Simulation summary

atomic P on the Si/Ti-terminated Ti5Si3(0001) surface, 2.1 P atoms/nm², most stable site | rev-vdW-DF2 | Δz of P from the topmost clean-surface atoms (positive outward) 1.44 Å | nearest P–Ti separation 2.35 Å | nearest P–Si separation 2.45 Å | Bader net atomic charge Q(P) -1.05 e
WC (P-6m2, no. 187), K diffusion via vacancies, substitutional on the W site, paired with V_W | r2SCAN | Q<sub>Bader</sub>(K), lowest-energy state 0.64 e | μ(K) in the lowest-energy state 0 μ_B | ΔV<sub>rel</sub> (ground state) 7.3 Å³ | closest K-C contact in the lowest-energy structure 2.32 Å
potassium in place of an molybdenum atom in amorphous MoN, averaged over sites | PBEsol on r²SCAN geometries (remark: not checked against measurements; a learned potential made the glass; only 1 site gave a value; sites were chosen for an easy hop of the host's atom) | energy gained on bringing a Mo vacancy from far away to a neighbouring site 1.77 eV
alpha-Al<sub>2</sub>O<sub>3</sub> (R-3c, no. 167), Ge-Y pair (Ge<sub>Al</sub>–Y<sub>Al</sub>), charge state -1 | r2SCAN | Bader charge on a single O atom at 1.2 Å from the defect centre -1.53 e | Bader charge on a single O atom at 2.0 Å from the defect centre -1.62 e | Bader charge on a single O atom at 2.1 Å from the defect centre -1.63 e | Bader charge on a single Al atom at 2.3 Å from the defect centre 2.52 e | Bader charge on a single Al atom at 2.5 Å from the defect centre 2.52 e | Bader charge on a single O atom at 2.6 Å from the defect centre -1.61 e